amorphous Al₂O₃ with 7.2 OH/nm², reaction EtSH → SEt* + H* (by S-H scission; EtSH = ethanethiol), at a gas pressure of 10 Pa, in a 1.11 nm² simulation cell / transition-state theory on HSE06-D3(BJ)//r2SCAN+rVV10 (remark: r2SCAN+rVV10 missed its lab check on sticking probabilities; one patch of a glass that a learned potential made; the slab has a lower form; with estimated vibrations) / log10 of the rate constant of the reaction from the adsorbed state in s⁻¹ (250 °C): 6.6
zinc-blende-type AlN alloyed with Zn and Zr at cation fractions of 25% and 25%, respectively, zero stress, one Al₂₄Zn₁₂Zr₁₂N₄₈ special quasirandom structure (SQS) / GGA-PBEsol (remark: not checked against measurements) / energy relative to the wurtzite phase: 56.7 meV per formula unit
H₂ on Mo(321) with 10.8 preadsorbed F atoms per nm², cell cross-section 1.11 nm^2 / r2SCAN+rVV10//rev-vdW-DF2 (remark: the same calculation in rev-vdW-DF2 missed its lab check on clean surfaces) / adsorption energy (negative if bound): -0.08 eV
surface reaction RuH₂(ads) + H(ads) → RuH(ads) + H₂(ads) on Ru(0001) / RPBE//rev-vdW-DF2 (remark: this method puts whole depositions too far uphill) / reaction energy (each species adsorbed separately): 0.51 eV
ZrO₂:La,Mo (6.25 and 3.12 cat%, respectively) in the monoclinic P21/c phase, zero stress, one Zr₂₉La₂MoO₆₄ special quasirandom structure (SQS) / HSE (remark: not checked against measurements) / mean optical permittivity: 4.54
gas-phase dissociation i-C3F7I → CF3CICF3 + F, parent molecule: heptafluoro-2-iodopropane / B2GP-PLYP-D3(BJ)//ωB97X-D3(BJ) (remark: not checked against measurements) / bond dissociation energy at 0 K: 4.32 eV
adsorbate-free Ir(111), surface Ir atom (bonded to 9 Ir, and to Mo of the adsorbate; level with the adsorbate-free surface's top heavy atom) beside intact adsorbed MoCl5, at a coverage of 0.98/nm² / RPBE ΔSCF on r2SCAN+rVV10 geometries (remark: its lab check passed, but had no case like this; may be in another magnetic state) / core-level Ir 4f7/2 binding energy (from the Fermi level, calibrated to one measured line): 60.45 eV / core-level Ir 4f7/2 binding-energy shift (relative to the substrate's own line): -0.36 eV
borosilicate glass (Si₃₀B₈O₇₂ model, Si:B = 15:4), reaction B-O + NH3 → B-NH2 + H-O of one molecule with one B-O bond, scissile bond of 1.37 Å chosen to give a low-energy product, attacked B center 3-fold coordinated by O, departing O 2-fold by B with a bond angle of 130° / r2SCAN+rVV10 (remark: barely checked against measurements; the glass is a bond-switching model; probably about 0.2 eV too low, to judge by coupled cluster on molecules) / transition-state energy (relative to the free gas and the empty glass): 0.36 eV / activation barrier (from the molecule's lowest state beside the bond): 1.39 eV
antiparallel HfSe₂ bilayer at the midpoint of the sliding path from AbC AcB to AbC BaC, +2% equibiaxial strain, bottom-up stacking notation, uppercase anions / optB86b-vdW (remark: not checked against measurements; sensitive to the choice of valence shells) / energy relative to AbC AcB stacking: 13.61 meV per unit cell / interlayer spacing between the facing atomic planes: 3.211 Å
aqueous oxidation of the Si-Sb bond of SiH2(OH)-SbH2 (a cluster model of antimony-doped silicon) by H2O2, explicit solvation by 3 extra waters, 1 molar etchant, oxidation in more than one elementary step / ωB97M-V/C-PCM//B3LYP-D4 (remark: this method missed its lab check; in ωB97M-V/SMD it lies below a neighboring minimum, so is no barrier from that side) / Gibbs energy of the first transition state relative to the separated reactants (Si-O forms and H transfer, 25 °C): 80.2 kJ/mol
bare Cu(111) substrate, ordered monolayer of the amine C18H39N (R-NH2 → RNH2*, R = octadecyl), molecules packed at 5.21 per nm², 2 to a cell / optB88-vdW on rev-vdW-DF2 geometries (remark: this kind of calculation missed its lab check; such changes were mostly too negative; noisy by about 0.05 eV) / change in work function on coating: -2.86 eV
non-crystalline In–Ga–Zn oxide with [In]:[Ga]:[Zn] = 2:1:1, Zn atom (bonded to 5 O; 2.46 Å from the defect) at interstitial H (charge +1; as a hydroxyl; nearest metals Ga at 2.3 Å, Zn at 2.5 Å, In at 2.7 Å, Ga at 2.7 Å and Zn at 2.8 Å) / r²SCAN (remark: such values missed their lab check; a learned potential made the glass; the sign means little, as η is near 1) / quadrupole coupling C_Q of ⁶⁷Zn: 27.7 MHz / field-gradient asymmetry η: 0.98
gas-phase dissociative electron attachment e⁻ + Mo(NtBu)H2 → MoH2 + NtBu⁻ / ωB97M-V//ωB97X-D3(BJ) (remark: not checked against measurements) / thermochemical threshold energy at 0 K: 4.11 eV
gaseous dmap, name: 1-dimethylamino-2-propoxyl radical / binary-encounter-Bethe (BEB) theory on Hartree-Fock orbitals with an ωB97M-V threshold (remark: not checked against measurements) / total electron-impact ionization cross section at 10 eV: 0.198 Å² / total electron-impact ionization cross section at 12 eV: 0.505 Å² / total electron-impact ionization cross section at 15 eV: 1.39 Å² / total electron-impact ionization cross section at 20 eV: 4.51 Å² / total electron-impact ionization cross section at 30 eV: 9.79 Å² / total electron-impact ionization cross section at 50 eV: 14.6 Å²
fluorinated monoclinic ZrO2(-111), with 18.0 F per nm², ligand transfer F* + Hhfac → hfac* + HF, which hands hfac to a top Zr atom (originally bonded to 5 F and 3 O), 1.33 nm² cell / RPBE//r2SCAN+rVV10 (remark: r2SCAN+rVV10 missed its lab check on barriers; a lower path may exist; the starting site has a lower form; the surface is metastable, as it has a lower form) / activation barrier (from the adsorbed state): 1.66 eV / transition-state energy (relative to the separated reactants): 2.14 eV / reverse barrier (from the adsorbed products): 0.07 eV
gaseous ScCl2(SH), name: dichloro(sulfanyl)scandium / ωB97M-V//ωB97X-D3(BJ) / Sc 3d share of the extra electron's orbital in the relaxed anion: 59 % / Sc 4s share of the extra electron's orbital in the relaxed anion: 24 % / share of the extra electron's orbital in the relaxed anion that lies outside the free atoms' occupied shells: 17 % / root-mean-square radius of the extra electron's orbital in the relaxed anion: 1.6 Å
gaseous TiCl3(NHtBu), name: (tert-butylamido)trichlorotitanium / ωB97X-D3(BJ) / largest Cl-Ti-N angle: 110 degrees
amorphous Si₃N₄ film surface with NH₂ and NH site densities of 4.3 and 4.3 nm⁻², respectively, reaction [C7H5O2]* + MoO2Cl2 → Cl* + [C7H5O2]MoO2Cl at a full inhibitor layer of benzoic acid (bound by PhCOOH + NH2* → C7H5O2* + NH3; 4.3 per nm²), less one molecule per cell,, at a gas pressure of 10 Pa, in a 1.16 nm² simulation cell / transition-state theory on r2SCAN+rVV10 (remark: not checked against measurements; from a constrained structure, not a true saddle; its edge-sharing tetrahedra may be unusually reactive; one patch of a glass that a learned potential made; the slab has a lower form; the true top may be higher; with estimated vibrations) / log10 of the prefactor of the reaction from the adsorbed state in s⁻¹ (400 °C): 12.0 / log10 of the rate constant of the reaction from the adsorbed state in s⁻¹ (400 °C): 1.9
(111)-oriented bixbyite In₂O₃ with a hydroxylated surface (bridging OH: 3.4 nm⁻²), band of the O-H stretch of OH bonded to two In (one mode per cell) at the reacting site before the step O-H* + HfCl4 → O-HfCl3* + HCl, supercell cross-section 1.8 nm² / r2SCAN+rVV10 (remark: such values missed their lab check in r2SCAN+rVV10) / harmonic wavenumber: 3801 cm-1 / anharmonic wavenumber (Morse estimate): 3614 cm-1 / harmonic wavenumber with D in place of H: 2768 cm-1
fluorine-on-oxygen substitutional defect in InGaZnO₄ (amorphous, low density, 4.75 g/cm³), averaged over sites / r²SCAN (remark: a learned potential made the glass; not checked against measurements) / reaction energy of filling the O vacancy (negative if favourable) (from ½F2, charge 0 when empty and +1 when filled, Fermi level at the conduction band minimum): -4.43 eV
the reaction ScCl3* + Al* → ScCl2* + AlCl* on Al/Sc-terminated Al3Sc(111) precovered with 16.4 Al per nm², 1.16 nm² cell / optB88-vdW//rev-vdW-DF2 (remark: the same calculation in rev-vdW-DF2 missed its lab check on clean surfaces' barriers; the surface itself rearranges; the layer rearranges into a lower form than its reference) / energy of the transition state less that on the clean surface, both relative to the gas: 0.15 eV
aqueous conversion of [Sn(HO2)(OH)4(H2O)]⁻ (octahedral, singlet, ligand bound by 1 O, protonated at O) to [Sn(HO2)(OH)4]⁻ (trigonal bipyramidal, singlet, ligand bound by 1 O, protonated at O), balanced by liquid water; ligand, in any protonation state: peroxide / r2SCAN-D4/SMD//B3LYP-D4 with no outer waters (remark: not checked against measurements) / standard Gibbs energy change at 25 °C: 3.1 kJ/mol
the reaction SiHN(CH3)2* → N(CH3)2* + SiH* on Si-terminated tetragonal WSi2(112) / harmonic transition-state theory on optB88-vdW//rev-vdW-DF2 (remark: the same calculation in rev-vdW-DF2 missed its lab check on barriers; the surface itself rearranges) / log10 of the forward rate constant in s⁻¹ (200 °C): 12.5 / log10 of the forward rate constant in s⁻¹ (300 °C): 12.6 / log10 of the forward rate constant in s⁻¹ (400 °C): 12.7
the gas-phase reaction YF3 → YF2 + F / a collision-limit estimate on ωB97M-V//PBE0-D3(BJ) (remark: not checked against measurements) / log10 of an upper bound on the high-pressure rate constant in s⁻¹ (200 °C): -54.9 / log10 of an upper bound on the high-pressure rate constant in s⁻¹ (300 °C): -42.3 / log10 of an upper bound on the high-pressure rate constant in s⁻¹ (400 °C): -33.5
alpha-aluminium trifluoride, Cl dopant on a F site / r2SCAN with HSE06 band edges (remark: the carriers may be the host's own; a charge may not be stable) / highest stable charge: 2 e
Y-doped polar orthorhombic Hf₀.₅Zr₀.₅O₂ (Pca2₁) with Y on 6.25% of cation sites and charge-compensating vacancies on 1.56% of O sites, epitaxially strained to the (111) plane of the polar phase at +3% biaxial strain, in its own lowest-energy orientation, single Hf₁₅Zr₁₅Y₂O₆₃ SQS / DFT-LDA (remark: not checked against measurements) / energy relative to the polar Pca21 film: 0.0 meV per formula unit
zincblende aluminium arsenide [#216], Se dopant on an As site, N_defect = 1e20 cm^-3, charge state +1, free-carrier scattering omitted / PBEsol (partly with r2SCAN force constants) + T-matrix and Boltzmann transport (remark: the same calculation in r2SCAN missed its lab check on dopants that give free carriers; the change in the bonds probably reaches beyond the atoms calculated) / lattice thermal conductivity at 300 K (with only the defect's mass change): 70.2 W/(m K)
chlorine–argon neutral-atom pair in isolation, energies in the center-of-mass system, collision at zero impact parameter, lowest state found / scalar-relativistic PBE0 (remark: not checked against measurements) / distance of closest approach (at 1000 eV): 0.4472 Å / distance of closest approach (at 3000 eV): 0.2864 Å
SiHCl(ads) → SiH(ads) + Cl(ads) on NiSi(111) with mixed Ni/Si termination / rev-vdW-DF2 (remark: not checked against measurements) / reaction energy (each species adsorbed separately): -0.93 eV
amorphous AlOF, ligand transfer F* + SiCl2(CH3)2 → Cl* + SiFCl(CH3)2, which hands Cl to a top Al atom (originally bonded to 4 F and 2 O), 1.39 nm² cell / r2SCAN+rVV10 (remark: one site of one small amorphous model; the starting site has a lower form) / length of the new Cl-Al bond in the product: 2.60 Å
wurtzite AlN with Sc on 41.7% of the cation sites, stress-free, one quasi-random Al28Sc20N48 cell / GGA-PBEsol (remark: the same calculation in r2SCAN+rVV10 missed its lab check; functionals disagree widely) / electromechanical coupling kt²: 34.2 %
H/Si(110) at a coverage of one H on every top-layer Si atom, etch step (*Si)(*SiH)2SiF + HCl(g) → (*SiH)2SiClF + *SiH (HCl breaking the Si-Si back bond), supercell cross-section 1.25 nm² / HSE06-D3(BJ)//r2SCAN+rVV10 with a CCSD(T) cluster correction (remark: not checked against measurements) / adsorption energy before reaction (negative if bound): -0.23 eV / reaction energy (from the separated reactants to the product): -0.58 eV